Simulation summary

We ran DFT-HSE06 on La₇Cu₁₆FeO₃₂ (C2) (remark: the magnetic order is undecided) and found that its total magnetic moment per atom is 0.05 μB/atom.